an isolated slab with 5 metal-atom layers built from bulk P21/c ZrO₂ in the (111) orientation (H₂O coverage of 2 per 49 Å² on each side) was studied in LDA on r2SCAN+rVV10 geometries (remark: not checked against measurements; sensitive to the arrangement of H), where its magnitude of the difference between its faces' vacuum levels equals 0.00 eV.
a free-standing HfO₂ slab (parent phase: tetragonal P42/nmc, orientation: (110), cation layers: 6) (indexed in a 3.6 × 3.6 × 5.2 Å basis, double-sided HCl adsorption, 1 per side per 26 Å² cell) was studied in r2SCAN+rVV10 (remark: not checked against measurements; the film left that phase as it relaxed, and what it became depends on the search; sensitive to the arrangement of H), where its magnitude of the difference between its faces' vacuum levels equals 0.00 eV.
Within r2SCAN on r2SCAN+rVV10 geometries, a free-standing (112) film of 8 cation layers cut from tetragonal (P42/nmc) Hf0.5Zr0.5O2 (indexed on a 3.6 × 3.6 × 5.2 Å cell, Hf and Zr in alternate planes, with 3 × (O replaced by NH) on each face per 37 Å² cell) (remark: not checked against measurements; sensitive to the arrangement of H) is found to have a magnitude of the difference between its faces' vacuum levels of 0.00 eV.